DFT results

OFR2 run on BeAlGaTe3Se (P1) finished: formation energy = -0.51 eV/atom
PET-OMAD-S (machine-learned potential) run on Y3AlN (Pm-3m) finished: bulk modulus = 88 GPa
DD-RSH-CAM run on bismuthinite (bismuth(III) sulfide) finished: computed band gap = 2.12 eV [expt.: band gap 1.3 eV (298 K)]
rMS-RPBEl run on SrAl2Y (Fm-3m) finished: volume = 27.0 Å³/atom